1. Ni2GeO4 (space group Fd-3m): a learned potential, quasi-harmonic to first order, on a structure that the potential relaxed and DFT didn't αL (directional avg., 300 K, ML potential) 5.6 ppm/°C, mean αL (ML potential, 300–1000 K) 7.1 ppm/°C, average Grüneisen parameter at room temperature from a machine-learning potential 1.14, thermal pressure coefficient αK_T at room temperature (MLIP) 3.51 MPa/K, a-axis CTE at room temperature (MLIP) 5.6 ppm/°C, linear thermal expansivity parallel to b at room temperature (machine-learned force field) 5.6 ppm/°C
2. MoPt₃Si₄ (space group Pnma): a learned potential, quasi-harmonic to first order, on a structure that the potential relaxed and DFT didn't αL (directional avg., 300 K, ML potential) 7.4 ppm/°C, mean αL (ML potential, 300–1000 K) 8.0 ppm/°C, average Grüneisen parameter at room temperature from a machine-learning potential 1.84, thermal pressure coefficient αK_T at room temperature (MLIP) 4.60 MPa/K, a-axis CTE at room temperature (MLIP) 9.3 ppm/°C, linear thermal expansivity parallel to b at room temperature (machine-learned force field) 3.5 ppm/°C
3. Ti₇TaC₈ (space group Fm3̄m): a learned potential, quasi-harmonic to first order, on a structure that the potential relaxed and DFT didn't αL (directional avg., 300 K, ML potential) 5.3 ppm/°C, mean αL (ML potential, 300–1000 K) 6.8 ppm/°C, average Grüneisen parameter at room temperature from a machine-learning potential 1.56, thermal pressure coefficient αK_T at room temperature (MLIP) 4.30 MPa/K, a-axis CTE at room temperature (MLIP) 5.3 ppm/°C, linear thermal expansivity parallel to b at room temperature (machine-learned force field) 5.3 ppm/°C